Computed values

- β-Si3N4(0001) surface with 6.0 NH2/nm² and 6.0 NH/nm², reaction N-SiHCl2* + H → N-SiCl2* + H2 (hydrogen abstraction by a radical; following N-H* + SiHCl3 → N-SiHCl2* + HCl; the grafted Si is bonded to one NH of the surface), 1.50 nm² surface cell: r²SCAN+rVV10 (remark: no other adsorption site was searched) ZPE correction to E_ads (before reaction) 0.05 eV